Calculated properties

An O atom (neighbours Ga at 1.93 Å (which has 4 O), Zn at 2.00 Å (4 O), Zn at 2.00 Å (4 O), In at 2.51 Å (5 O); 2.87 Å from the defect) at an O vacancy (charge +2; the missing O was bonded to 1 In and 2 Zn; nearest metals In at 2.3 Å, Zn at 2.6 Å, Zn at 2.9 Å, Zn at 2.9 Å and Zn at 3.1 Å) in amorphous In-Ga-Zn-O (In:Ga:Zn = 1:3:6) (spectral broadening 1 eV, measured ZnO peak used as the energy calibration standard) was studied in r2SCAN with a full core hole (remark: not checked against measurements; a learned potential made the glass), where its σ_peak (O K-edge absorption, 1st of 2 peaks) equals 1.11 Mb and its O K-edge XAS peak cross-section (peak 2 of 2) equals 0.43 Mb.